DFT results

TlKRb₂I₄ (P2/m), +1.2% uniaxial deformation along [100]
functional: rev-vdW-DF2
E_strained − E_unstrained: 0.196 meV atom⁻¹
uniaxial stress (+ tensile, − compressive): 0.114 GPa